Computed values

We ran r2SCAN on Ru$_{3}$ZnSi$_{2}$ in P4/mmm, No. 123 and found that its mean atomic volume is 12.7 Å³ per atom.